DFT results

Task: estimate the r2SCAN result for rhombohedral Ti2MnPdSb2 (space group R3m, rhombohedral).
Answer: magnetic moment 0.00 μB per atom

Task: estimate the r2SCAN+rVV10 result for monoclinic AgMgGaTe3 (space group Cc, monoclinic).
Answer: magnetic moment 0.00 μB per atom

Q: What does r2SCAN+rVV10 give for triclinic Tl2GeSe3 (space group P-1, triclinic)?
A: The magnetic moment is 0.00 μB per atom.

Q: What does r2SCAN give for orthorhombic Pd6Au5Bi (space group Immm, orthorhombic)?
A: The magnetic moment is 0.00 μB per atom.

Task: estimate the HSEsol result for SrMg7Cd8Te8Se8 (space group P1).
Answer: magnetic moment 0.00 μB per atom

Q: What does r2SCAN+rVV10 give for wadeite-type K2TiSi3O9?
A: The magnetic moment is 0.00 μB per atom.

Task: estimate the r2SCAN+rVV10 result for hexagonal BaPtSb (space group P-6m2, hexagonal).
Answer: magnetic moment 0.00 μB per atom

Task: estimate the r2SCAN result for triclinic AuGa24B7N32 (space group P1, triclinic) (remark: the magnetic order is undecided).
Answer: magnetic moment 0.03 μB per atom

Q: What does r2SCAN give for tetragonal Hf3SiO8 (space group I-42m, tetragonal)?
A: The magnetic moment is 0.00 μB per atom.

Q: What does rev-vdW-DF2 give for RbInTe (space group Pnma)?
A: The magnetic moment is 0.00 μB per atom.

Task: estimate the r2SCAN result for orthorhombic Pt2HfSi (space group Pnma, orthorhombic).
Answer: magnetic moment 0.00 μB per atom

Task: estimate the r2SCAN result for trigonal dimolybdenum carbide (space group P-31m, trigonal).
Answer: magnetic moment 0.00 μB per atom

Task: estimate the r2SCAN+rVV10 result for triclinic (H3O)4RhHfF12 (space group P-1, triclinic) (remark: the magnetic order is undecided).
Answer: magnetic moment 0.03 μB per atom

Q: What does r2SCAN+rVV10 give for orthorhombic Nb3SiTe6 (space group Pnma, orthorhombic) (remark: the magnetic order is undecided)?
A: The magnetic moment is 0.04 μB per atom.

Task: estimate the r2SCAN+rVV10 result for orthorhombic SrCaSi (space group Pnma, orthorhombic).
Answer: magnetic moment 0.00 μB per atom

Task: estimate the HSE06+D3 result for MgIn2Te2Se2 (space group P-3m1).
Answer: magnetic moment 0.00 μB per atom